## clean Cu(100) single-crystal surface, ordered monolayer of the carboxylic acid C7H6O2 (R-COOH → RCOO* + ½ H2, R = phenyl), packing density 4.51 molecules/nm², 2 per supercell
rev-vdW-DF2 results
remark: not checked against measurements
SAM formation energy per molecule vs the unfunctionalized surface and gas-phase precursor (negative if exothermic): -1.25 eV
reaction energy per unit area relative to the uncoated surface and gas-phase molecules (negative = favorable): -5.6 eV/nm²
WF of the uncoated surface: 4.81 eV